Calculated properties

When the etch step (*N)2(*NH)Si(NH2) + HF(g) + NH3(g) → (*N)2(*NH)SiF + NH3(g) + NH3(g) (HF replacing NH2, with NH3 as the proton's relay) on amorphous Si3N4 substrate covered with NH2 at 4.3 per nm² and NH at 4.3 per nm² (at the Si that starts bonded to N at 1.71, N at 1.71, N at 1.81 and N at 1.85 Å, whose 1.71 Å bond breaks, 1.16 nm² cell) is calculated with r2SCAN+rVV10 (remark: its edge-sharing tetrahedra may be unusually reactive; one patch of a glass that a learned potential made; one site of one small amorphous model; the surface is metastable, as it has a lower form), the vibrational zero-point energy of the separated products relative to that of the separated reactants is 0.02 eV. When the etch step (*O)2SiF2 + HCl(g) + NH3(g) → (*O)SiClF2 + *OH + NH3(g) (HCl breaking the Si-O back bond, with NH3 as the proton's relay; once the site has reacted with 1 HF) on α-cristobalite SiO2(101) surface with 4.9 single silanols/nm² (1.63 nm² cell) is calculated with r2SCAN+rVV10, the vibrational zero-point energy of the separated products relative to that of the separated reactants is 0.13 eV. We ran r2SCAN+rVV10 on the etch step (*Ge)2(*GeF)SiF + F2(g) → (*Ge)(*GeF)SiF2 + *GeF (F2 breaking the Si-Ge back bond; Ge in place of three of the site's Si neighbours) on Si(100)(2×1) with two F atoms per dimer (one on each Si) (1.18 nm² cell) and found that its ΔZPE_rxn (separated reactants → product) is 0.06 eV. We ran r2SCAN+rVV10 on the etch step (*AsH)(*Cl)GaCl2 → the surface without it + GaCl3(g) (GaCl3 leaving; once the site has reacted with 3 HCl) on adsorbate-free In0.5Ga0.5As(110) (1.46 nm² cell) (remark: the alloy is an ordered stand-in) and found that its ΔZPE (separated products minus reactants) is -0.03 eV. We ran r2SCAN+rVV10 on the reaction O-H* + O-In(NMe2)2* → (O)2In(NMe2)* + HNMe2 (later ligand exchange; following O-H* + In(NMe2)3 → O-In(NMe2)2* + HNMe2; the grafted In is bonded to two O of the surface) on OH-covered bixbyite In2O3(111), bridging OH site density 3.4 per nm² (1.78 nm² cell) (remark: other bonds change too) and found that its ZPE contribution to the reaction energy, taken to the separated products is -0.01 eV. When the reaction La-O + HBr → La-Br + H-O of one molecule with one La-O bond in amorphous La2Si2O7 (at one 2.52 Å bond picked as typical, with the attacked La bonded to 8 O, and the leaving O to 1 Si and 3 La at angles of 96°, 113° and 125° to the bond) is calculated with r2SCAN+rVV10 (remark: a learned potential made the glass; other bonds change too; the molecule falls apart with no barrier; the attacked bond doesn't fully break), the ZPE correction to the reaction energy (from the gas-phase molecule and pristine glass) is 0.18 eV.